Computed values

substitutional Ga atom in the top layer of Ti(0001)
functional: RPBE on rescaled rev-vdW-DF2 geometries
remark: the same calculation in rev-vdW-DF2 missed its lab check on pure metals; magnetic, but relaxed without spin; not fully relaxed
ΔE for host + GaH3(g) → host with Ga in place of one Ti + 3/2 H2(g) + Ti(s): -2.73 eV
E_segr from a like site at 4.5 Å depth to this site (negative if exothermic): -0.51 eV